A H–Zr defect pair (H_i–Zr_Si) in α-quartz SiO2 (charge 0, spin 1/2, about C1 symmetry, nucleus: O with 2 Si at 1.61 Å, 3.72 Å from the atom with the most spin) was studied in PBEsol on HSE06 geometries (remark: this charge is never the stable one), where its Fermi contact hyperfine coupling a_iso of ¹⁷O equals -32.6 MHz, its uniaxial hyperfine constant b of the oxygen-17 nucleus (A∥ = a + 2b) equals -3.92 MHz, its CQ(¹⁷O) equals -5.39 MHz and its spin density integrated over the atom's Voronoi cell equals 0.046 electrons.